{"compound": "TlVO2F2", "space_group": "No. 40", "method": "r2SCAN", "ΔE_f [eV per atom]": -2.5}
{"compound": "LaZnSn", "space_group": "No. 187", "method": "r2SCAN", "ΔE_f [eV per atom]": -0.7}
{"compound": "half-Heusler HfPtGe", "space_group": "F-43m", "method": "r2SCAN", "ΔE_f [eV per atom]": -1.1}
{"compound": "CsGaI3", "space_group": "No. 166", "method": "r2SCAN+rVV10", "ΔE_f [eV per atom]": -1.1}
{"compound": "Li3(N3)Br2", "space_group": "No. 5", "method": "r2SCAN", "ΔE_f [eV per atom]": -0.9}
{"compound": "ordered Cd0.2Zn0.8S", "space_group": "No. 156", "method": "r2SCAN", "ΔE_f [eV per atom]": -0.9}
{"compound": "Hf2HgB2Te", "space_group": "P3m1", "method": "LDA", "ΔE_f [eV per atom]": -0.6}
{"compound": "dithallium oxide (Tl2O)", "space_group": "No. 164", "method": "r2SCAN+rVV10", "ΔE_f [eV per atom]": -0.7, "experimental value": "Tl2O (R-3m): formation enthalpy -178.7 kJ/mol (298 K)"}
{"compound": "C9H", "space_group": "No. 12", "method": "r2SCAN", "ΔE_f [eV per atom]": 0.1}
{"compound": "LaBiSb2O8", "space_group": "No. 5", "method": "r2SCAN", "ΔE_f [eV per atom]": -2.0}
{"compound": "Ti3BC2", "space_group": "No. 166", "method": "r2SCAN", "ΔE_f [eV per atom]": -1.0}
{"compound": "Li2Ni2GeSi", "space_group": "P4mm", "method": "r2SCAN", "ΔE_f [eV per atom]": -0.4}